Computed values

## SiO2 with the STF topology at 340 K and 6 bar, pure Cl2
r²SCAN-D4 results
heat of adsorption: 31.3 kJ/mol

## AFI-AlPO4 (370 K, 5 bar), pure SF6
PBE-D4 results
heat of adsorption: 40.1 kJ/mol
barrier through the crystal: 0.898 RT

## SiGeO4 with the STF topology at 365 K and 6 bar, pure Cl2
PBE-D4 results
heat of adsorption: 36.8 kJ/mol
barrier through the crystal: 1.95 RT